Computed values

Pd at the Mo/TiN coincidence phase boundary, (110) plane of Mo against the N-terminated (111) plane of TiN, Γ = 1/0.98 atoms/nm², 14:13 interface supercell, twisted by 0.8°, TiN lattice strained 0.2% and -2.7%
functional: r2SCAN
remark: this method missed its lab check; an idealized interface, with no sites tried inside the TiN; the fracture surfaces are metastable
Δ(2γ_int) per solute atom in the Rice-Wang model, solute on the Mo fracture surface (negative = embrittling): -1.15 eV
Δ(2γ_int), solute on the Mo fracture surface: -0.19 J/m²

a-InGaZnO (In:Ga:Zn = 2:3:1), Zn atom (neighbours O at 1.94, 1.99, 2.02 and 2.08 Å; nearest metal Ga at 3.08 Å; 3.8 Å from the defect) at an O vacancy (charge +2; the missing O was bonded to 1 In, 2 Ga and 1 Zn; nearest metals In at 2.0 Å, Ga at 2.0 Å, Zn at 2.2 Å, Ga at 2.4 Å and Ga at 3.4 Å)
functional: r2SCAN
remark: not checked against measurements; a learned potential made the glass; includes a lasting rearrangement of the glass; without the cell's charged background, about 0.2 eV higher per unit of positive charge; with the core hole its sign may differ
initial-state Zn 1s core-level binding energy shift relative to the Zn average in the defect-free film: 0.06 eV
initial-state ΔBE(Zn 1s) vs. the same atom without the defect: 0.60 eV

monoclinic zirconium oxide in P2$_1$/c, interstitial hydrogen adjacent to scandium substituting for zirconium, lowest-energy structure taken separately for each charge
functional: HSE06
remark: the pair may not be bound; not checked against measurements
change in defect formation energy at -1.5% volumetric strain under hydrostatic deformation, charge state -2, Fermi level at the VBM: 87 meV
change in defect formation energy at +1.5% volumetric strain under hydrostatic deformation, charge state -2, Fermi level at the VBM: -47 meV
change in defect formation energy at +2% biaxial strain in the (001) plane for charge state -2, with the Fermi level at the VBM: -249 meV
formation energy relative to the unstrained crystal at -1% strain under [100] uniaxial stress, charge -2, Fermi energy at the valence band edge: 122 meV
formation energy relative to the unstrained crystal at +1% strain under [100] uniaxial stress, charge -2, Fermi energy at the valence band edge: -113 meV

hydrolytic breaking of the Si-Si bond by aqueous acid (H$_3$O⁺) in silicon modeled as the cluster Si(SiH$_3$)$_2$F-SiH$_3$, associative pathway, 3 additional explicit waters, etchant concentration 1 mol/L
functional: DLPNO-CCSD(T)/CBS//B3LYP-D4 plus ωB97M-V/SMD solvation
remark: this method missed its lab check; the change with temperature is unreliable; probably too high, as the hydronium must stay beside the bond
common logarithm of the transition-state theory (TST) rate per bond per second in 1 molar etchant at 80 °C: -16.2
common logarithm of the transition-state theory (TST) rate per bond per second in 1 molar etchant at 160 °C: -12.8

pristine p(2×2)-reconstructed Si(100) with buckled dimers, Ti atom (bonded to 4 I, and to Si of the surface) of intact adsorbed TiI4, surface concentration Γ = 0.85 nm⁻²
functional: PBEsol ΔSCF on r2SCAN+rVV10 geometries
remark: not checked against measurements; at best metastable, as a reacted form is lower; less sure, as electrons probably drifted into a level that the hole pulls down; about the mean of a spin-split line; less sure for a transition metal in a compound
core-level Ti 2p3/2 binding-energy shift (relative to Ti bonded to 4 I in gaseous titanium tetraiodide): -2.95 eV

a-InGaZnO (In:Ga:Zn = 1:1:2), H atom (neighbours Ga at 1.66 Å (which has 4 O), In at 1.87 Å (5 O); nearest O at 2.34 and 2.43 Å) at interstitial H (charge -1; as H on metal; nearest metals Ga at 1.7 Å, In at 1.9 Å, Zn at 2.8 Å, Zn at 2.9 Å and Zn at 3.2 Å)
functional: r2SCAN
remark: such values missed their lab check, which had only other elements; a learned potential made the glass; usually not the lowest form at this charge
²H quadrupole coupling constant C_Q: 0.091 MHz
electric-field-gradient (EFG) asymmetry η: 0.05

GaAs (F-43m) at a substitutional Ti doping level of 6.9×10²⁰ cm⁻³ (Ga-site dopant fraction x = 3.12%), regular array of uncharged dopant atoms, r2SCAN-optimized cell of the undoped host, site point group -42m, spin-orbit effects omitted
functional: LAK on r2SCAN geometries
remark: not checked against measurements; another form is close in energy, and other methods may prefer it
doping-induced valence band edge shift (aligned at the host cores): -0.097 eV
unfolded weight at the valence band edge E$_v$: 92 %
Ti character at the top of the valence band: 4.3 %
valence band edge spin splitting (minority minus majority): 0.015 eV
ΔE$_C$ on doping (host-core aligned): 0.044 eV
conduction-band-edge spectral weight after doping: 89 %

amorphous InGaO_x (In/Ga = 2/1), O atom (of a hydroxyl; neighbours In at 2.03 Å (which has 4 O), In at 2.17 Å (6 O); H at 0.969 Å; 0.97 Å from the defect) at interstitial H (charge +1; as a hydroxyl; nearest metals In at 2.4 Å, In at 2.4 Å, In at 3.0 Å, Ga at 3.1 Å and Ga at 3.1 Å), 1 eV broadening, energies calibrated against the measured ZnO peak
functional: LAK with a full core hole on r2SCAN geometries
remark: such values missed their lab check; a learned potential made the glass
O K-edge onset energy (σ = 0.25 Mb): 532.82 eV
normalized first moment of the O K-edge XAS spectrum over 528–548 eV: 539.49 eV
energy position of peak 1 of 3 in the O K-edge X-ray absorption near-edge structure: 535.1 eV
O K-edge absorption peak energy (2nd of 3 peaks): 540.0 eV
energy position of peak 3 of 3 in the O K-edge absorption spectrum: 546.5 eV

ruthenium monosilicide in Pm$\bar{3}$m, iron substituting for silicon, chemical-potential range limited by precipitation of the pure elements or by vacancies forming spontaneously, without other compounds as competing phases
functional: RPBE on r2SCAN geometries
remark: not checked against measurements
dissolution energy of Fe from bulk Fe (Ru-rich): 0.43 eV
dissolution energy of Fe from bulk Fe (Si-rich): 0.90 eV

cubic aluminum antimonide, platinum substituting for aluminum
functional: r2SCAN+rVV10
remark: the spin is unsure
number of singly occupied orbitals in the +1 charge state: 0.0
number of singly occupied orbitals in the 0 charge state: 1
number of singly occupied orbitals in the -2 charge state: 1
on-site magnetic moment of Pt in the 0 charge state, integrated over the PAW sphere: 0.27 μB
on-site magnetic moment of Pt in the -2 charge state, integrated over the PAW sphere: 0.29 μB

amorphous HfO$_2$ with 6.7×10¹⁴ F atoms/cm², ligand transfer F* + SiCl(CH3)3 → Cl* + SiF(CH3)3, which hands Cl to a top Hf atom (originally bonded to 5 F and 1 O), simulation cell with a 1.19 nm² cross-section parallel to the surface
functional: ωB97M-V//r2SCAN+rVV10
remark: r2SCAN+rVV10 missed its lab check on barriers; one patch of a glass that a learned potential made; the barrier may be largely the molecule's release from another site; the surface is metastable, as it has a lower form
activation energy from the adsorbed state: 0.94 eV
transition state energy with respect to the separated reactants: 0.06 eV
reverse barrier from the adsorbed products: 0.97 eV

α-cristobalite SiO$_2$(101) surface with 4.9 single silanol groups per nm², loss peak (mostly the Si-O stretch of O bonded to Mg and Si; the higher in wavenumber of 2 such) in the infrared difference spectrum (after less before, reacting groups only, field normal to the surface, 20 cm-1 line width) of the step Mg-O-H* + Hf(NMe2)4 → Mg-O-Hf(NMe2)3* + HNMe2 (earlier: MgCp2 binds at O-H and loses Cp as CpH, then H2O replaces the grafted group's Cp with OH, releasing CpH), cell covering 1.6 square nanometres
functional: r2SCAN+rVV10
remark: not checked against measurements; other bonds also changed, which the equation doesn't show; the product may have lower forms
equivalent single-line IR intensity of the bleach (peak-height basis, per cell): 150 km/mol

conversion of adsorbed CH$_2$C(O)CHC(O)O and adsorbed oxygen into adsorbed CHC(O)CHC(O)O and adsorbed OH on Rh(100)
functional: rev-vdW-DF2
C–H distance in the transition state, breaking bond: 1.53 Å
H···O distance in the TS geometry (bond making): 1.16 Å
magnitude of the TS imaginary frequency with the slab atoms held fixed: 1177 cm^-1
net QTAIM charge on the adsorbate in the transition state: -1.78 e
zero-point vibrational energy correction to the forward reaction barrier: -0.15 eV

Pca2₁ Hf$_{0.5}$Zr$_{0.5}$O$_2$ with Zn on 3.12% and W on 3.12% of the cation sites, σ = 0, one Hf$_{15}$Zr$_{15}$ZnWO$_{64}$ SQS supercell, coherent polarization reversal with polar/spacer layer exchange
functional: HSE06 on r2SCAN+rVV10 geometries
remark: another path to the same state is lower
calculated VBM–CBM gap (at the transition state): 4.31 eV

rutile TiO2 with 1 Pb for Ti and 2 interstitial H in 16 formula units, lowest arrangement found, stress-free, space group P1, the ideal rutile cell's axes a ≤ b
functional: PBEsol
remark: not checked against measurements; the rutile cell can't hold a distortion that may lower it; the cell is polar, so this may be a frozen ferroelectric's response; undoped rutile TiO2 comes out much too soft; includes local shifts around the defects
polarization P from ionic displacements and formal charges: 7.8 μC/cm²

β-Si$_3$N$_4$(10$\bar{1}$0) (4.5 NH$_2$/nm², 4.5 NH/nm²), C atom (bonded to 3 H and In; C-In 2.19 Å) of intact adsorbed InMe3, surface concentration Γ = 0.76 nm⁻²
functional: HSE06 ΔSCF on r2SCAN+rVV10 geometries
remark: not checked against measurements
C 1s CLS (ref.: C bonded to 3 H and In in InMe3 gas): -1.84 eV

Al hopping along the Rh/TiN coincidence interface (Rh(111) ∥ TiN(111), N-terminated), 16:13 heterointerface supercell, azimuthal angle 13.9°, misfit strain of -0.4% and -0.4% accommodated in TiN
functional: RPBE
remark: the same calculation in r2SCAN missed its lab check; an idealized interface
E$_m$(Al_Rh–V_Rh) along [$\bar{1}$01]: 1.38 eV
E$_m$(Al_Rh–V_Rh) along [1$\bar{2}$1]: 1.38 eV

wurtzite gallium(III) nitride, interstitial fluorine adjacent to lithium substituting for gallium, μ$_{tot}$(q = -2) = 1 μB, μ$_{tot}$(q = -3) = 0 μB
functional: r2SCAN
remark: the pair isn't bound at some charges; the carrier changes its orbital on the way; such barriers missed their lab check, and real ones can be far lower
classical electron-capture energy barrier from the crossing of the configuration-coordinate curves, initial charge -2: 0.06 eV
Marcus-theory energy barrier to electron capture, initial charge -2: 0.03 eV
activation barrier for capture of a hole at charge -3, Marcus model: 0.29 eV

SiMe3(NMe2) adsorbed on bare WC(0001), ending in W, non-dissociative adsorption, θ = 1.14 nm⁻²
functional: r2SCAN+rVV10
remark: at best metastable, as a reacted form is lower in r2SCAN+rVV10
net charge of the adsorbed species by Bader partitioning: -0.11 e
change in work function on adsorption (ΔΦ): -1.64 eV

clean β-Ga$_2$O$_3$(010) slab, ordered monolayer of the thiol C6H6S (R-SH → RS* + H*, R = phenyl, H* on a surface anion), grafting density 2.91 molecules/nm², 2 per simulation cell
functional: rev-vdW-DF2
remark: not checked against measurements; the uncoated surface has a lower, rebuilt form
monolayer formation energy per molecule from the uncoated substrate and the vapor (negative values favorable): -2.47 eV
SAM formation energy per area vs the unfunctionalized surface and gas-phase precursor (favorable when negative): -7.2 eV/nm²

cubic ZnS:Ga (F-43m) with Ga_Zn on 3.12% of Zn sites, 8.0×10²⁰ cm⁻³, neutral dopants arranged periodically, fixed undoped r2SCAN cell, without spin-orbit interaction
functional: r2SCAN
remark: not checked against measurements; its carriers are neither clearly free nor bound
doping-induced valence band edge shift (aligned at the host cores): -0.015 eV
unfolded weight at the valence band edge E$_v$: 99 %
Ga character at the top of the valence band: 0.2 %
valence band edge spin splitting (minority minus majority): 0.013 eV

interstitial O near the interface of SiO$_2$ with the polar 4H-SiC faces, (0001) and (000-1), 0.4 Å into the amorphous SiO2 from interface 2, the C face, (000-1), of 4H-SiC against SiO2, bonded to 1 C + 1 Si at charge +1, bonded to 3 Si at charge -2
functional: HISS
remark: one site in one model; one charge is only metastable; the same calculation in HSE06 missed its lab check
(+1/0) charge transition level above the VBM of 4H-SiC: -1.03 eV
(0/-1) charge transition level above the VBM of 4H-SiC: 4.13 eV
(0/-2) charge transition level above the VBM of 4H-SiC: 3.69 eV

clean TiN(100), C atom (in C4H12NSi; bonded to 2 H, N and C; one of 2 alike) of the adsorbed product of the step SiH2(NEt2)2 → SiH2(NEt2)* + NEt2*, surface concentration Γ = 0.86 nm⁻²
functional: r2SCAN on r2SCAN+rVV10 geometries
remark: the program warned about the relaxation's electronic state; the product may have lower forms; the hole is probably overscreened in this small cell
C Bader charge (core-hole state, incl. hole charge): -0.77 e
change in adsorbate Bader electron population from the ground state to the core-hole state (overestimates electron transfer): 0.52

amorphous GaZnO_x (Ga/Zn = 1/2), O atom (neighbours Zn at 1.92 Å (which has 4 O), Zn at 1.93 Å (4 O), Zn at 2.02 Å (3 O), Zn at 2.06 Å (5 O); 3.53 Å from the defect) at an O vacancy (charge 0; the missing O was bonded to 1 Ga and 3 Zn; nearest metals Zn at 1.7 Å, Zn at 1.8 Å, Zn at 1.9 Å, Ga at 3.0 Å and Zn at 3.2 Å), 1 eV broadening, energies calibrated against the measured ZnO peak
functional: LAK with a full core hole on r2SCAN geometries
remark: not checked against measurements; a learned potential made the glass; includes a lasting rearrangement of the glass
absolute height of the 1st of 2 peaks in the oxygen K-edge absorption spectrum: 1.15 Mb
O K-edge XAS intensity at the top of peak 2 of 2 (as a cross section): 0.44 Mb

GaF3(01-12) with one added GaF3 unit, ligand transfer F* + SiCl2(CH3)2 → Cl* + SiFCl(CH3)2, which hands Cl to the added Ga atom (originally bonded to 6 F), 2.01 nm² cell
functional: rev-vdW-DF2//r2SCAN+rVV10
remark: not checked against measurements
ΔE$_{min}$ of the bound states found relative to the separated reactants: -1.84 eV

zincblende gallium(III) arsenide in F$\bar{4}$3m, tellurium substituting for arsenic adjacent to an arsenic antisite on the gallium site, charge 0, spin 1/2, about C3v symmetry, nucleus: Ga with 4 As at 2.45 to 2.46 Å, 3.18 Å from the atom with the most spin, mean of 3 alike
functional: PBEsol on HSE06 geometries
remark: rough, as it's sensitive to the k-mesh; the isotropic part lacks core polarization
A$_{iso}$(⁶⁹Ga): -5.79 MHz
⁶⁹Ga anisotropic hyperfine parameter b (A∥ = a + 2b): -0.66 MHz

zinc(II) oxide in P6$_3$mc, substitutional N on the O site at a mixed-type threading dislocation with b = a + c, b = (1/3)⟨11-23⟩, u = [0001], gliding on (1$\bar{1}$00), lowest-energy core of those found, linear defect density 1/(10.4 Å)
functional: r2SCAN
remark: not checked against measurements
+2/0 charge-state transition energy at the dislocation core, referenced to the bulk valence band edge: 0.36 eV
0/-1 charge-state transition energy at the dislocation core, referenced to the bulk valence band edge: 0.92 eV
0/-1 charge-state transition energy in the bulk crystal, away from the dislocation, referenced to the bulk valence band edge: 0.63 eV

CO on Ge(100)-(2×1) bearing a SH–H pair on every dimer in the same-side (non-alternating) arrangement along the row, non-dissociative adsorption, θ = 0.78 nm⁻²
functional: HSE06-D3//r2SCAN+rVV10
remark: not checked against measurements
E$_{ads}$ (negative for stable adsorption): -0.17 eV

w-aluminum nitride, interstitial hydrogen adjacent to zinc substituting for aluminum, μ$_{tot}$(q = -1) = 1 μB, μ$_{tot}$(q = -2) = 0 μB
functional: DD-r2SCAN
remark: one charge is never the lowest (negative U); the pair isn't bound at some charges; such values missed their lab check
vertical emission energy for radiative electron capture at charge state -1: 1.63 eV
E$_{opt}$ (vertical), electron photoionization to the conduction band from charge -2: 4.61 eV
classical (Franck-Condon) emission energy for radiative hole capture at charge -2: 2.04 eV
E$_{abs}$ for hole photoemission to the valence band from q = -1 (vertical): 5.01 eV

a-InGaZnO (In:Ga:Zn = 2:1:2), O atom (neighbours Zn at 1.93 Å (which has 4 O), In at 2.04 Å (5 O), In at 2.20 Å (6 O)), defect-free, melt-quenched sample 6, broadened by 1 eV, energy scale aligned to the experimental peak of ZnO
functional: LAK with a full core hole on r2SCAN geometries
remark: not checked against measurements; a learned potential made the glass
absolute height of the 1st of 5 peaks in the oxygen K-edge absorption spectrum: 0.85 Mb
O K-edge XAS intensity at the top of peak 2 of 5 (as a cross section): 0.84 Mb
maximum cross-section of the 3rd of 5 peaks in the O K-edge absorption spectrum: 0.50 Mb
O K-edge XAS peak cross-section (peak 4 of 5): 0.39 Mb
O K-edge XAS peak cross-section (peak 5 of 5): 0.44 Mb

adsorbate-free (100) surface of Si$_{0.5}$Ge$_{0.5}$ with p(2×2)-ordered tilted dimers, surface Si atom (bonded to 2 Si and Ge, and to O of the adsorbate; 0.7 Å below the adsorbate-free surface's top heavy atom) beside intact adsorbed EtOH, surface concentration Γ = 0.82 nm⁻²
functional: HSE06 ΔSCF on r2SCAN+rVV10 geometries
remark: one random arrangement of the alloy
E$_B$(Si 2p3/2) (adsorbate-free surface E$_{vac}$ = 0, calibrated to one experimental line): 105.10 eV
Si 2p3/2 BE shift from the substrate signal: 0.88 eV

Si vacancy with added 3 H near the interface of pseudomorphic Si0.75Ge0.25 on Si(001), 3.4 Å deep in Si$_{0.75}$Ge$_{0.25}$, measured from interface 1
functional: HISS
remark: one site in one model; a nearby site is lower; a lower state of another sort isn't counted; not checked against measurements
passivation reaction energy relative to H$_2$ molecules, with the Fermi level at Si$_{0.75}$Ge$_{0.25}$ midgap (negative if exothermic): -2.70 eV